According to r2SCAN + spin-orbit coupling + Boltzmann transport with a constant mean free path, intermetallic MoBe12 (I4/mmm, No. 139) (DFT-r2SCAN optimised crystal structure) (remark: not checked against measurements) has a transverse orbital magnetoresistance Δρ/ρ (averaged over three axes, with field times mean free path at 100 T nm) of 2.7 %, a transverse orbital magnetoresistance Δρ/ρ (averaged over three axes, with field times mean free path at 1000 T nm) of 70 %, a longitudinal orbital magnetoresistance Δρ/ρ (averaged over three axes, with field times mean free path at 100 T nm) of 1.0 % and a longitudinal orbital magnetoresistance Δρ/ρ (averaged over three axes, with field times mean free path at 1000 T nm) of 16 %. At the r2SCAN ΔSCF on HSE06 geometries level, a Si atom (bonded to 3 Si at 2.34 to 2.37 Å; 0.0 Å from the defect's centre; 0.4 Å into the Si from the interface) at a Si dangling bond (backed by three Si, a centre of the Pb family) (charge -1; 0.4 Å into the Si from the interface) in a stack of nitrided SiO2 on Si(110) (remark: atoms' shifts narrowly missed their lab check; one small model of the interface; the frozen core made Si's shifts 12% too large in test molecules) shows a core-level Si 2p binding-energy shift (relative to the mean line inside the Si without the defect) of -1.55 eV. According to PBEsol, the [010]-oriented step edge on the aluminum-terminated (100) face of intermetallic RuAl (Pm-3m, No. 221) ((501) vicinal model, 14.9 Å terrace width, non-reconstructed one-layer step, energetically preferred edge termination in PBEsol halfway between the chemical potential limits, 6-coordinate Al as its lowest-coordinated atom, aluminum surplus of 0.5 atoms per edge repeat referenced to crystal and terraces) has a lowering of the step energy by relaxation (per period) of -119 meV, a number of missing neighbours per period (within 3.09 Å, beyond the terraces') of 6, a step period of 2.98 Å and a step height of 2.98 Å. At the HSE06 on r2SCAN geometries level, a metal with a share of the trapped electrons at interstitial H (charge -1; with two electrons trapped on metals) in amorphous ternary oxide containing gallium and zinc in a mole ratio of 1 to 1 (remark: such values missed their lab check; a learned potential made the glass; some sites may ionize in a larger cell; most sites include a lasting rearrangement of the glass; most sites are probably less stable than at charge +1) shows a size of the quadrupole coupling C_Q of ⁶⁷Zn (mean over 10 sites where that is Zn) of 22.7 MHz, a size of the quadrupole coupling C_Q of ⁶⁷Zn (lowest of 10 sites where that is Zn) of 13.5 MHz, a size of the quadrupole coupling C_Q of ⁶⁷Zn (highest of 10 sites where that is Zn) of 40.9 MHz, a scatter (1σ) of the size of the quadrupole coupling C_Q of ⁶⁷Zn (over 10 sites where that is Zn) of 8.7 MHz, a size of the quadrupole coupling C_Q of ⁷¹Ga (mean over 6 sites where that is Ga) of 26.6 MHz and a size of the quadrupole coupling C_Q of ⁷¹Ga (lowest of 6 sites where that is Ga) of 20.5 MHz. At the r2SCAN level, t-HfO2 (space group P42/nmc) with 6.25% Al on cation sites, 1.56% compensating V_O and 1.56% uncompensated V_O, each per O site (relaxed lattice parameters and positions (zero stress), one Hf30Al2O62 SQS, no configurational averaging) (remark: the same calculation in r2SCAN+rVV10 missed its lab check; the tetragonal cell is distorted, and is tetragonal only on average; the cell is held, and may deform if free) shows a mean static permittivity (at fixed strain) of 28.6, a lowest principal static permittivity (at fixed strain) of 20.5, a middle principal static permittivity (at fixed strain) of 30.8 and a highest principal static permittivity (at fixed strain) of 34.5. At the r2SCAN level, an O atom (bonded to 2 In and 1 Zn; 3.69 Å from the defect) at an O vacancy holding one H (charge -1; as H on metal; the missing O was bonded to 2 In and 2 Zn; nearest metals In at 1.7 Å, Zn at 1.9 Å, Zn at 2.0 Å, Zn at 2.6 Å and Zn at 3.3 Å) in amorphous indium gallium zinc oxide with an atomic ratio of In:Ga:Zn = 1:1:2 (remark: not checked against measurements; a learned potential made the glass; it may ionize in a larger cell; metals trap two of the electrons, and in HSE06 such forms are almost never as stable as charge +1; includes a lasting rearrangement of the glass; without the cell's charged background, about 0.2 eV higher per unit of positive charge; with the core hole its sign may differ) shows an initial-state O 1s binding-energy shift (relative to its element's mean in the defect-free film) of -0.20 eV and an initial-state O 1s binding-energy shift (relative to the same atom without the defect) of -0.19 eV. According to transition-state theory on r2SCAN+rVV10, the reaction Si-H + H2O → Si-OH + H2 of one molecule with one Si-H bond in hydrogenated amorphous silicon, with 10% H (modelled as H12Si108) (at one 1.49 Å bond picked as typical, with the attacked Si bonded to H at 1.49, H at 1.49, Si at 2.34 and Si at 2.36 Å, and the leaving H to 1 Si) (remark: not checked against measurements; a learned potential made the glass; may be several orders of magnitude too high; no tunnelling or back reaction) has a log10 of the rate constant in s⁻¹ (once the molecule is beside the bond, 25 °C) of -1.4. According to ωB97M-V//ωB97X-D3(BJ), dissociative electron attachment to gas-phase HfOI yielding I⁻ and HfO (remark: not checked against measurements) has a thermochemical threshold energy at 0 K of -0.32 eV. At the r2SCAN+rVV10 level, one H2 molecule in hydrogenated amorphous silicon carbide (SiC:H) with 42% H (modelled as Si40C44H60) (at one cell's bottleneck, centred 1.78 Å from the nearest atom of the undisturbed glass, closest contact H to H 1.68 Å) (remark: the glass is a bond-switching model) shows a length of the hop over the barrier of 3.9 Å, a largest net move of an atom of the glass in the hop over the barrier of 0.1 Å, a barrier of that single hop from its shallower side (at coarser settings) of 0.42 eV and a barrier of that single hop from its deeper side (at coarser settings) of 0.48 eV. According to RPBE, a sulfur substitutional in bcc Mo (remark: the same calculation in PBEsol missed its lab check) has a relaxation volume of -2.5 Å³, a slope of the formation energy with tensile biaxial strain in the (110) plane (minimum over orientations) of 41 meV/%, a slope of the formation energy with tensile biaxial strain in the (110) plane (maximum over orientations) of 47 meV/%, a slope of the formation energy with tensile strain under uniaxial stress along [100] (minimum over orientations) of 17 meV/% and a slope of the formation energy with tensile strain under uniaxial stress along [100] (maximum over orientations) of 24 meV/%. At the rev-vdW-DF2 level, the reaction Rh(cod)* + O* → Rh* + cyclo[CH(O)CH2CH2CHCHCH2CH2CH]* on Rh(211) (cod: 1,5-cyclooctadiene) (remark: the saddle has no imaginary mode on a rigid slab; the saddle is only one stage's, and another may be higher; DFT didn't follow the whole path) shows a Rh-C distance in the transition state (breaking bond) of 3.24 Å, a C-O distance in the transition state (forming bond) of 1.46 Å, a net Bader charge on the adsorbate in the transition state of -0.46 e and a zero-point correction to the forward barrier of 0.00 eV. According to r2SCAN-D4//ωB97X-D3(BJ), the gas-phase dissociative electron attachment e⁻ + GaMe2(OSiMe3) → GaMe(OSiMe3)⁻ + CH3 (remark: not checked against measurements) has a thermochemical threshold energy at 0 K of 1.43 eV. At the HSE06 on r2SCAN geometries level, bulk ZnO (P63mc) in which aluminum occupies 6.25% of the zinc positions (impurity density 2.6×10²¹ cm⁻³) (periodically repeated neutral dopants, lattice constants fixed at the undoped r2SCAN values, no SOC) (remark: not checked against measurements) shows a Fermi level above the conduction band edge of 1.807 eV. At the transition-state theory on r2SCAN-D4//PBE0-D3(BJ) level, the gas-phase reaction Nb(NtBu)(NEt2)3 + NH3 → Nb(NtBu)(NH2)(NEt2)2 + HNEt2 (remark: not checked against measurements; the barrier from the reactants' complex may be much higher) shows a log10 of the rate per molecule in s⁻¹ under 100 Pa of the co-reactant (200 °C) of -1.9, a log10 of the rate per molecule in s⁻¹ under 100 Pa of the co-reactant (300 °C) of -1.3 and a log10 of the rate per molecule in s⁻¹ under 100 Pa of the co-reactant (400 °C) of -0.8. According to HSE06 (partly with r2SCAN force constants) + T-matrix and Boltzmann transport, a molybdenum atom occupying a boron lattice site in c-BN (q = +1, S = 2/2, without phonon–carrier scattering, n_def = 1×10²⁰ cm⁻³) (remark: the same calculation in r2SCAN missed its lab check on dopants that give free carriers; the defect's scattering is probably a little low; leaves out scattering by the defect's spin or reorientation; from a small supercell, whose images affect the defect strongly) has a mean phonon-defect scattering rate (3 THz) of 5.9 ns⁻¹, a mean phonon-defect scattering rate (4 THz) of 260 ns⁻¹, a mean phonon-defect scattering rate (6 THz) of 75 ns⁻¹, a mean phonon-defect scattering rate (8 THz) of 46 ns⁻¹, a mean phonon-defect scattering rate (12 THz) of 73 ns⁻¹ and a mean phonon-defect scattering rate (16 THz) of 110 ns⁻¹. According to r2SCAN-D4//ωB97X-D3(BJ), the H⁻ + MoHCl2⁺ ion-pair channel of gas-phase MoH2Cl2 under electron impact (remark: not checked against measurements) has a thermochemical threshold energy at 0 K of 10.53 eV. At the PBEsol ΔSCF on r2SCAN+rVV10 geometries level, a surface Si atom (bonded to O and 2 C, and to O of the adsorbate; 1.2 Å below the adsorbate-free surface's top heavy atom) beside reacted O3 (turned into CH3O3 (with CH3 from the slab, on Si)) on α-cristobalite SiO2(101) with 2.4 OSiMe3 and 2.4 OH per nm² (coverage 0.61 per nm²) (remark: its lab check passed, but had no case like this; one of several forms of this termination; other products may be lower) shows a core-level Si 2p3/2 binding energy (from the vacuum level of the adsorbate-free surface, calibrated to one measured line) of 106.38 eV and a core-level Si 2p3/2 binding-energy shift (relative to the substrate's own line) of -1.21 eV. At the r2SCAN level, a regular In–O bond near the a-Al2O3/bixbyite In2O3(001) interface (0.3 Å into the amorphous Al2O3 from interface 1, total charge 0, reaction: In-O + H2 → In-H + H-O) (remark: one path at one site in one model; the bonds that change differ from those named; the products have a lower arrangement; not checked against measurements) shows a reverse barrier of 0.65 eV and a reaction energy (final less initial state) of -0.42 eV. At the r2SCAN level, a defect pair of a lithium atom occupying a gallium lattice site and a hydrogen interstitial defect in beta-Ga2O3 (charge -1, at a 4-fold site of Ga, Cs symmetry, local vibrational mode: the highest of 2, mainly a stretch of O-H) shows an isotope shift of the harmonic wavenumber (D in place of the defect's H) of -998.5 cm-1, a harmonic H/D wavenumber ratio (D in place of the defect's H) of 1.374 and an isotope shift of the harmonic wavenumber (¹⁸O in place of ¹⁶O at an O 0.97 Å from the defect's H) of -11.8 cm-1. According to PBEsol at r2SCAN's lattice, a defect pair of a strontium atom occupying a zirconium lattice site and a hydrogen interstitial defect in monoclinic O2Zr (P21/c, No. 14) (C1-symmetric defect with net charge -1) (remark: the structure may be metastable in r2SCAN) has a bond length H-O (at the defect) of 1.000 Å and a distance H···O (to the nearest acceptor that the defect's H faces) of 1.739 Å. According to harmonic transition-state theory on r2SCAN+rVV10//rev-vdW-DF2, O–Si bond scission of SiO* to O* + Si* over Ru(0001) (remark: the same calculation in rev-vdW-DF2 missed its lab check on barriers) has a log10 of the forward rate constant in s⁻¹ (200 °C) of 5.3, a log10 of the forward rate constant in s⁻¹ (300 °C) of 6.6, a log10 of the forward rate constant in s⁻¹ (400 °C) of 7.6, a log10 of the backward rate constant in s⁻¹ (300 °C, per site at unit coverages) of 2.8 and a log10 of the reaction probability per collision from the gas (300 °C) of 0.0. According to ωB97X-D3(BJ), gaseous AlH(iPr)⁺ (singlet, cation of: hydrido(isopropyl)aluminium) has a Al-H distance (center to ligand) of 1.558 Å, a Al-C distance (center to ligand) of 1.929 Å and a C-Al-H angle of 178 degrees. According to rev-vdW-DF2, the platinum (111) surface with adsorbed CO (periodic surface cell of 1.29 square nanometres) has a work function (13.2 per nm²) of 5.83 eV, a mean Bader charge per adsorbate (13.2 per nm²) of -0.08 e, a work function (14.8 per nm²) of 5.75 eV and a mean Bader charge per adsorbate (14.8 per nm²) of -0.08 e. At the r2SCAN + T-matrix level, a nickel atom occupying a carbon lattice site in 4H-CSi (P63mc, No. 186) (4H structure, nickel shifted off the quasicubic carbon site to an interstitial-like position next to the vacancy, charge state +2) (remark: not checked against measurements; the defect's scattering is probably a little low; a weak resonance can come from the cell's size) shows a resonant phonon-scattering frequency of 3.4 THz. According to B2GP-PLYP-D3(BJ)//ωB97X-D3(BJ), the gas-phase dissociation Ta(NtBu)(NEtMe) → Ta(NEtMe) + NtBu (remark: not checked against measurements; spin-contaminated) has a bond dissociation energy at 0 K of 6.32 eV. At the PBEsol + transition-state theory with r2SCAN vibrations level, the Mo vacancy on Mo/Si-terminated A15 Mo3Si(100) (lowest-energy termination, no surface reconstruction) (remark: the same calculation in r2SCAN missed its lab check on pure metals' adatoms) shows a log10 of the defect's own diffusion coefficient in cm²/s at 300 °C (along the faster of two perpendicular surface axes) of -14.3, a log10 of the surface mass-transport diffusivity δD in cm³/s at 100 °C (along the faster of two perpendicular surface axes, stoichiometric crystal) of -41.6, a log10 of the surface mass-transport diffusivity δD in cm³/s at 300 °C (along the faster of two perpendicular surface axes, stoichiometric crystal) of -29.7 and a log10 of the surface mass-transport diffusivity δD in cm³/s at 400 °C (along the faster of two perpendicular surface axes, stoichiometric crystal) of -26.5. According to r2SCAN, a cobalt self-interstitial in cobalt silicide (CoSi) (P213, No. 198) has a relaxation volume (216-site supercell) of 18.9 Å³, a distance from the defect atom to the nearest Si atom of 2.01 Å, a Bader charge of the Co defect atom of -1.69 e and a local magnetic moment of the Co defect atom along the cell's of 0.83 μB. According to RPBE on rescaled r2SCAN geometries, a self-supporting film (orientation (110), thickness 1.05 nm) of intermetallic RhAl (Pm-3m, No. 221) (5 layers of atoms, upper face decorated with ordered hydrogen adatoms (8 nm⁻²), J ∥ [1-10], T = 300 K) (remark: not checked against measurements) has a ballistic conductance per width of 5.12 G₀/nm, a ballistic conductance per cross-sectional area of 0.371 ×10¹⁵ S/m², a ratio to the bulk's ballistic conductance per area of 0.885, a ratio to the bulk's conductivity (at the same constant relaxation time) of 0.738 and a ratio to the clean film's ballistic conductance (along the same crystal direction) of 0.970. At the r2SCAN+rVV10 level, substrate-free 1L 1T-HfS2 containing an intralayer S interstitial (remark: the same atoms are lower as another defect; depends on the cell's size; not checked against measurements) shows a formation energy when neutral (from α-S) of 3.94 eV, a formation energy when neutral (Hf-rich) of 6.55 eV and a formation energy when neutral (S-rich) of 3.94 eV. According to RPBE//rev-vdW-DF2, CH3CH2CH3 on Si-terminated TiSi(210) (b < c < a setting) (remark: the same calculation in rev-vdW-DF2 missed its lab check) has an adsorption energy (negative if bound) of 0.16 eV and a formation energy (against CH4(g) and H2(g)) of 1.76 eV. At the ωB97M-V//r2SCAN+rVV10 level, the reaction Mg(DME)* + 2 Cl* → Mg vacancy + MgCl2(DME)(g) (DME = 1,2-dimethoxyethane) at a top Mg atom (originally bonded to 5 Cl) on MgCl2(10-14) (in-plane supercell area: 1.56 nm2) (remark: not checked against measurements) shows a desorption energy of the etch product of 2.96 eV. According to transition-state theory on optB88-vdW//r2SCAN+rVV10, the reaction MoCl5 → MoCl4* + Cl* at a full inhibitor layer of benzaldehyde (bound by benzaldehyde → C7H5O* + ½ H2; 2.0 per nm²), less one molecule per cell, on bare (110) face of tungsten (at a gas pressure of 10 Pa, in a 1.48 nm² simulation cell) (remark: not checked against measurements; the product can fall back, so it assumes a further step that takes 1 s; with estimated vibrations) has a log10 of the net rate per site in s⁻¹, ignoring competing reactions (250 °C) of 0.6, a log10 of the net rate per site in s⁻¹, ignoring competing reactions (400 °C) of 0.7 and a log10 of the net rate per site in s⁻¹, ignoring competing reactions (550 °C) of 0.7.